DFT results

Task: estimate the rev-vdW-DF2//r²SCAN+rVV10 result for the reaction O(surface) + 2 HF(g) → 2 F(surface) + H2O(g) on initially bare m-HfO2(-111) at an oxygen replacement density of 5.3 nm⁻², with 2 F taking the place of each O (simulation cell with a 1.31 nm² cross-section parallel to the surface) (remark: not checked against measurements).
Answer: cumulative average reaction energy up to this coverage, starting from zero -1.77 eV and mean ΔE_rxn from 3.1 nm⁻² up to this coverage -1.36 eV

Task: estimate the rev-vdW-DF2//r²SCAN+rVV10 result for the reaction NH2(surface) + 1/2 F2(g) → F(surface) + 1/2 N2(g) + H2(g) on rearranged form of amorphous Si3N4 with NH2 and NH, after replacing 2.6 NH2 per nm² by F (1.16 nm² cell) (remark: not checked against measurements; its edge-sharing tetrahedra may be unusually reactive; one patch of a glass that a learned potential made).
Answer: cumulative average reaction energy up to this coverage, starting from zero -2.78 eV

Task: estimate the r²SCAN+rVV10 result for the reaction O(g) → O(surface) on TiN (100) surface, bare before adsorption, with 2.8 × 10¹⁴ O atoms/cm² adsorbed (simulation cell with a 0.71 nm² cross-section parallel to the surface) (remark: not checked against measurements; a rebuilt layer, which a real surface needn't reach).
Answer: cumulative average reaction energy up to this coverage, starting from zero -5.96 eV

Task: estimate the r²SCAN+rVV10 result for the reaction HCl(g) → Cl(surface) + 1/2 H2(g) on initially bare Al(100), after adsorbing 18.9 Cl per nm² (1.27 nm² cell) (remark: this method missed its lab check; a rebuilt layer, which a real surface needn't reach).
Answer: cumulative average reaction energy up to this coverage, starting from zero -1.31 eV

Task: estimate the RPBE//r²SCAN+rVV10 result for the reaction HF(g) → HF(surface, split or whole) on surface obtained by adsorbing 4.6 HF per nm² on the bare (111) face of bixbyite-structured Y2O3 (simulation cell with a 1.94 nm² cross-section parallel to the surface) (remark: not checked against measurements; a rebuilt layer, which a real surface needn't reach).
Answer: cumulative average reaction energy up to this coverage, starting from zero -1.86 eV and mean ΔE_rxn from 3.1 nm⁻² up to this coverage -1.59 eV

Task: estimate the HSE06//r²SCAN+rVV10 result for the reaction H(surface) + HF(g) → F(surface) + H2(g) on Si0.5Ge0.5(100)-(2×1), with one H on each dimer atom, after replacing 3.3 H per nm² by F (1.23 nm² cell) (remark: r2SCAN+rVV10 missed its lab check on metals; one random arrangement of the alloy).
Answer: cumulative average reaction energy up to this coverage, starting from zero -0.84 eV and mean ΔE_rxn from 1.6 nm⁻² up to this coverage -0.83 eV

Task: estimate the HSE06//r²SCAN+rVV10 result for the reaction 1/2 H2(g) → H(surface) on initially bare amorphous InGaZnO4, after adsorbing 3.4 H per nm² (1.16 nm² cell) (remark: not checked against measurements; a rebuilt layer, which a real surface needn't reach; one patch of a glass that a learned potential made).
Answer: cumulative average reaction energy up to this coverage, starting from zero -0.83 eV

Task: estimate the RPA@PBEsol//r²SCAN+rVV10 result for the reaction HF(g) → HF(surface, split or whole) on initially bare Si(100), with buckled dimers (p(2×2)), after adsorbing 3.4 HF per nm² (1.18 nm² cell) (remark: r2SCAN+rVV10 missed its lab check on metals).
Answer: cumulative average reaction energy up to this coverage, starting from zero -2.95 eV

Q: What does rev-vdW-DF2//r²SCAN+rVV10 give for the reaction 1/2 Cl2(g) → Cl(surface) on AlN (10-10) surface, bare before adsorption, with 4.3 × 10¹⁴ Cl atoms/cm² adsorbed (simulation cell with a 0.93 nm² cross-section parallel to the surface) (remark: not checked against measurements; a rebuilt layer, which a real surface needn't reach)?
A: The cumulative average reaction energy up to this coverage, starting from zero is -1.87 eV and the mean ΔE_rxn from 2.2 nm⁻² up to this coverage is -2.03 eV.

Q: What does rev-vdW-DF2//r²SCAN+rVV10 give for the reaction H(g) → H(surface) on initially unpassivated tungsten (110) surface with hydrogen adsorbed to an areal density of 7.1 atoms/nm² (simulation cell with a 0.85 nm² cross-section parallel to the surface) (remark: r2SCAN+rVV10 missed its lab check)?
A: The cumulative average reaction energy up to this coverage, starting from zero is -3.15 eV.

Task: estimate the HSE06//r²SCAN+rVV10 result for the reaction HCl(g) → HCl(surface, split or whole) on hydroxylated α-quartz SiO2(0001) with 9.7 geminal silanols per nm², after adsorption of 1.4 HCl per nm² (simulation cell with a 1.44 nm² cross-section parallel to the surface) (remark: not checked against measurements).
Answer: cumulative average reaction energy up to this coverage, starting from zero -0.17 eV and mean ΔE_rxn from 0.7 nm⁻² up to this coverage -0.17 eV

Task: estimate the r²SCAN+rVV10 result for the reaction N(g) → N(surface) on RuAl (110) surface, bare before adsorption, with 8.0 × 10¹⁴ N atoms/cm² adsorbed (simulation cell with a 1.00 nm² cross-section parallel to the surface) (remark: this method missed its lab check; r2SCAN+rVV10's magnetism here may be an artefact; this coverage is unstable against its neighbours, or a lower structure was missed).
Answer: cumulative average reaction energy up to this coverage, starting from zero -5.29 eV

Q: What does RPBE//r²SCAN+rVV10 give for the reaction H(g) → H(surface) on initially unpassivated copper (111) surface with hydrogen adsorbed to an areal density of 1.5 atoms/nm² (simulation cell with a 0.66 nm² cross-section parallel to the surface) (remark: r2SCAN+rVV10 missed its lab check)?
A: The cumulative average reaction energy up to this coverage, starting from zero is -2.34 eV.

Task: estimate the RPA@PBEsol//r²SCAN+rVV10 result for the reaction HCl(g) → HCl(surface, split or whole) on surface obtained by adsorbing 7.2 HCl per nm² on bare a-Al2O3 (simulation cell with a 1.11 nm² cross-section parallel to the surface) (remark: not checked against measurements; a rebuilt layer, which a real surface needn't reach; one patch of a glass that a learned potential made).
Answer: cumulative average reaction energy up to this coverage, starting from zero -1.13 eV

Task: estimate the r²SCAN+rVV10 result for the reaction HCl(g) → Cl(surface) + 1/2 H2(g) on Ir(111), with a quarter layer of O in fcc hollows (2×2), after adsorbing 11.8 Cl per nm² (simulation cell with a 1.02 nm² cross-section parallel to the surface) (remark: this method missed its lab check; a rebuilt layer, which a real surface needn't reach; r2SCAN+rVV10's magnetism here may be an artefact).
Answer: cumulative average reaction energy up to this coverage, starting from zero -0.18 eV

Task: estimate the (RPA+rSE)@PBEsol//r²SCAN+rVV10 result for the reaction 1/2 H2(g) → H(surface) on InP (110) surface, bare before adsorption, with 8.2 × 10¹⁴ H atoms/cm² adsorbed (simulation cell with a 1.47 nm² cross-section parallel to the surface) (remark: r2SCAN+rVV10 missed its lab check on metals).
Answer: cumulative average reaction energy up to this coverage, starting from zero -0.17 eV

Task: estimate the rev-vdW-DF2//r²SCAN+rVV10 result for the reaction OH(surface) + HF(g) → F(surface) + H2O(g) on hydroxylated anatase TiO2(001), with 4.7 terminal OH per nm², after replacing 4.7 OH per nm² by F (1.28 nm² cell) (remark: not checked against measurements).
Answer: cumulative average reaction energy up to this coverage, starting from zero -0.32 eV and mean ΔE_rxn from 3.1 nm⁻² up to this coverage -0.22 eV

Task: estimate the rev-vdW-DF2//r²SCAN+rVV10 result for the reaction 1/2 H2(g) → H(surface) on H-adsorbed Ge(100) (θ = 4.7 H/nm², clean starting surface: p(2×2), buckled dimers) (simulation cell with a 1.28 nm² cross-section parallel to the surface) (remark: r2SCAN+rVV10 missed its lab check on metals).
Answer: cumulative average reaction energy up to this coverage, starting from zero -0.44 eV and mean ΔE_rxn from 3.1 nm⁻² up to this coverage -0.48 eV

Task: estimate the RPBE//r²SCAN+rVV10 result for the reaction OH(surface) + 1/2 Cl2(g) → Cl(surface) + 1/2 O2(g) + 1/2 H2(g) on hydroxylated (0001) face of hexagonal-phase La2O3 in a rearranged configuration with OH, after exchanging 0.8 OH per square nanometer for chlorine (simulation cell with a 1.20 nm² cross-section parallel to the surface) (remark: not checked against measurements).
Answer: cumulative average reaction energy up to this coverage, starting from zero 0.42 eV

Task: estimate the r²SCAN+rVV10 result for the reaction 1/2 O2(g) → O(surface) on initially unpassivated rhodium (100) surface with oxygen adsorbed to an areal density of 13.9 atoms/nm² (simulation cell with a 1.15 nm² cross-section parallel to the surface) (remark: this method missed its lab check; a rebuilt layer, which a real surface needn't reach; its electronic state is in doubt).
Answer: cumulative average reaction energy up to this coverage, starting from zero -1.79 eV and mean ΔE_rxn from 10.5 nm⁻² up to this coverage -1.32 eV

Q: What does rev-vdW-DF2//r²SCAN+rVV10 give for the reaction O(surface) + 1/2 S2(g) → S(surface) + 1/2 O2(g) on initially bare bixbyite In2O3(111), after replacing 0.6 O per nm² by S (simulation cell with a 1.78 nm² cross-section parallel to the surface) (remark: not checked against measurements)?
A: The cumulative average reaction energy up to this coverage, starting from zero is 0.41 eV.

Task: estimate the RPBE//r²SCAN+rVV10 result for the reaction HF(g) → HF(surface, split or whole) on initially clean m-ZrO2(-111) with an adsorbed HF density of 5.3 × 10¹⁴ cm⁻² (simulation cell with a 1.33 nm² cross-section parallel to the surface) (remark: not checked against measurements; a rebuilt layer, which a real surface needn't reach).
Answer: cumulative average reaction energy up to this coverage, starting from zero -1.21 eV and mean ΔE_rxn from 3.0 nm⁻² up to this coverage -1.12 eV

Task: estimate the rev-vdW-DF2//r²SCAN+rVV10 result for the reaction HCl(g) → Cl(surface) + 1/2 H2(g) on Ru(0001) slab with a (2×2) O_hcp adlayer at ¼ ML and 7.9 added Cl adatoms per nm² (simulation cell with a 1.01 nm² cross-section parallel to the surface) (remark: r2SCAN+rVV10 missed its lab check).
Answer: cumulative average reaction energy up to this coverage, starting from zero -1.01 eV

Task: estimate the r²SCAN+rVV10 result for the reaction F(g) → F(surface) on initially bare Mo(100), after adsorbing 10.1 F per nm² (0.79 nm² cell) (remark: this method missed its lab check; r2SCAN+rVV10's magnetism here may be an artefact).
Answer: cumulative average reaction energy up to this coverage, starting from zero -5.41 eV

Task: estimate the rev-vdW-DF2//r²SCAN+rVV10 result for the reaction O(surface) + 2 HBr(g) → 2 Br(surface) + H2O(g) on initially bare wurtzite ZnO(10-10), after replacing 3.0 O per nm² by 2 Br each (1.34 nm² cell) (remark: not checked against measurements; a rebuilt layer, which a real surface needn't reach).
Answer: cumulative average reaction energy up to this coverage, starting from zero -2.50 eV and mean ΔE_rxn from 1.5 nm⁻² up to this coverage -2.50 eV